First-principles data

## elementary step CH₃CH₂OH* → CH₂CH₂OH* + H* on F-covered Ir(111) with 11.6 preadsorbed F atoms per nm², periodic surface cell of 1.03 square nanometres
r2SCAN+rVV10//rev-vdW-DF2 results
remark: the same calculation in rev-vdW-DF2 missed its lab check on clean surfaces' barriers
reaction barrier measured from the adsorbed reactant: 0.45 eV
reverse activation barrier from the separately adsorbed products: 0.63 eV
ΔEa,app (covered − clean), with gas-phase reference states: -1.64 eV

## amorphous In-Ga-Zn-O (In:Ga:Zn = 2:1:1), O atom (bonded to 1 In and 2 Ga; 2.78 Å from the defect) at an O vacancy (charge +2; the missing O was bonded to 3 In; nearest metals In at 2.2 Å, In at 2.5 Å, Ga at 2.7 Å, Zn at 2.7 Å and Zn at 2.8 Å)
LAK on r2SCAN geometries results
remark: such values missed their lab check; a learned potential made the glass; includes a lasting rearrangement of the glass
NQCC C_Q for ¹⁷O: 4.93 MHz

## amorphous Si3N4 with 4.3 NH2 and 4.3 NH per nm², reaction N-[C2H6ClSi]* + MoCl5 → N-MoCl4* + [C2H6ClSi]Cl at a full inhibitor layer of dichlorodimethylsilane (bound by SiMe2Cl2 + H* → SiC2H6Cl* + HCl; 2.6 per nm²), less one molecule per cell,, 1.16 nm² cell
r2SCAN+rVV10 results
remark: not checked against measurements; a structure isn't fully relaxed; from a constrained structure, not a true saddle; its edge-sharing tetrahedra may be unusually reactive; one patch of a glass that a learned potential made; the slab has a lower form
ETS relative to the separated reactants: 3.23 eV
ΔE‡ (from the adsorbed state): 4.42 eV

## first transition state in the aqueous cleavage of the Ge-O bond of Ge(OH)3-OSiH3 (a cluster model of SiGe's oxide) by HF with H3O⁺, 3 further explicit waters, etchant at 1 mol/L, its parts already together, associative path; at this point: Ge-F forms and H transfer
B3LYP-D4/C-PCM results
r(Ge–O_leaving): 1.794 angstrom
abs(ν_imag): 134 cm⁻¹
forming Ge–F bond distance: 2.409 angstrom
forming bond–leaving group bond angle: 178 °

## the gas-phase dissociative ionization e⁻ + dmbd → CH3C(CH2)C(CH)CH3 + H⁺ + 2 e⁻, parent molecule: 2,3-dimethyl-1,3-butadiene
CCSD(T)//ωB97X-D3(BJ) results
thermodynamic threshold energy at 0 K: 18.35 eV

## Nb(110) with 0.8 F per nm² on its terrace, etch step *Nb + *F → NbF(g) (the Nb is an adatom, and takes F from the terrace), 1.23 nm² cell
transition-state theory on r2SCAN+rVV10 results
remark: not checked against measurements; a higher saddle may lie on the way; the products lie above the transition state
log10 of the first-order rate constant k (s⁻¹) for crossing the barrier at 25 °C: 4.2
log10 of the first-order rate constant k (s⁻¹) for crossing the barrier at 250 °C: 8.0
log10 of the first-order rate constant k (s⁻¹) for crossing the barrier at 600 °C: 10.0

## baddeleyite-type hafnium(IV) oxide, B interstitial defect, charge 0, spin 1/2, about C1 symmetry, nucleus: O with 1 B at 1.48 Å and 3 Hf at 2.10 to 2.21 Å, 1.48 Å from the atom with the most spin
r2SCAN on HSE06 geometries results
remark: this charge is never the stable one
¹⁷O quadrupolar coupling constant CQ: -3.02 MHz
Voronoi spin population of the atom: 0.051 electrons

## wurtzite AlN with 8.33% B on the cation sublattice, (0001) layer biaxially strained by -1%, one Al₄₄B₄N₄₈ quasirandom cell, no configurational averaging
DFT-PBEsol results
remark: the same calculation in r2SCAN+rVV10 missed its lab check
electromechanical coupling factor kt²: 4.5 %

## wurtzite Al0.67Sc0.33N with In on 12.5% of the cation sites, stress-free, one quasi-random Al26Sc16In6N48 cell, lowest unconstrained path found for polarization reversal in 48 formula units
DFT (r2SCAN) results
remark: not checked against measurements
polarization switching barrier: 74.9 meV per formula unit

## gaseous GeCl3⁻, singlet, anion of: trichlorogermyl radical
ωB97X-D3(BJ) results
Hirshfeld atomic charge of Ge: 0.06 e
Hirshfeld (stockholder) charge of each Cl atom: -0.35 e

## P21/c ZrO₂ with N substituting on 3.12% of anion sites, charge-balanced by O vacancies at 1.56% site concentration, relaxed lattice, Zr₃₂O₆₁N₂ simulation cell
DFT-PBEsol results
remark: not checked against measurements
short lattice constant of the pseudocubic cell: 5.141 angstrom
middle pseudocubic lattice parameter: 5.205 angstrom
length of the longest pseudocubic cell edge: 5.305 angstrom

## clean Ru(0001) surface, reaction Ru(EtCp)2 → C14H17Ru* + H* (by C-H scission; Ru(EtCp)2 = bis(ethylcyclopentadienyl)ruthenium) at a full inhibitor layer of butanethiol (bound by BuSH → C4H9S* + ½ H2; 5.7 per nm²), 1.57 nm² periodic slab model
r2SCAN+rVV10 results
remark: not checked against measurements; a structure isn't fully relaxed; from a constrained structure, not a true saddle
ETS relative to the separated reactants: 4.67 eV
ΔE‡ (from the adsorbed state): 5.24 eV
shift of the transition-state energy by the inhibitor, inhibited less uninhibited surface, each at its best site: 6.96 eV

## gaseous CoCp(CO)(NH3), name: ammine(carbonyl)(cyclopentadienyl)cobalt
r2SCAN-D4//ωB97X-D3(BJ) results
remark: not checked against measurements
vertical detachment energy (VDE) of the anion as a loosely bound fragment complex: 1.73 eV

## antipolar Pbca phase of ZrO₂ with Mn substituted on 9.38% of the cation sites and 4.69% of the O sites vacant for charge compensation, no applied stress, one SQS realization with cell contents Zr₂₉Mn₃O₆₁
DFT (LDA) results
remark: not checked against measurements; a more distorted form of the stress-free polar phase is lower
energy relative to the polar orthorhombic Pca2_1 phase: -11.0 meV per formula unit

## a-InGaZnO₄ (low density, 5.24 g/cc), Zn atom (bonded to 4 O; 2.52 Å from the defect) at interstitial H (charge -1; as a hydroxyl; nearest metals Ga at 2.5 Å, Zn at 2.5 Å, In at 2.7 Å, Zn at 3.0 Å and In at 3.1 Å)
DFT (r2SCAN) results
remark: not checked against measurements; a learned potential made the glass; it may ionize in a larger cell; metals trap two of the electrons, and in HSE06 such forms are almost never as stable as charge +1; includes a lasting rearrangement of the glass; without the cell's charged background, about 0.2 eV higher per unit of positive charge; with the core hole its sign may differ
Zn 1s XPS binding energy shift (initial-state approximation) referenced to the mean of all Zn sites in the defect-free film: -0.19 eV
initial-state ΔBE(Zn 1s) vs. the same atom without the defect: -0.24 eV

## reaction Ru(acac)(CO)* → Ru(CO)* + acac* on Al-terminated RuAl(100), acac: acetylacetonate
harmonic transition-state theory on optB88-vdW//rev-vdW-DF2 results
remark: the same calculation in rev-vdW-DF2 missed its lab check on barriers
log₁₀ of the forward rate constant kf (s⁻¹) at 200 °C: 10.3
log₁₀ of the forward rate constant kf (s⁻¹) at 300 °C: 11.1
log₁₀ of the forward rate constant kf (s⁻¹) at 400 °C: 11.6
log10 of the site-normalized backward rate constant in s⁻¹ at unit coverages, 300 °C: 13.1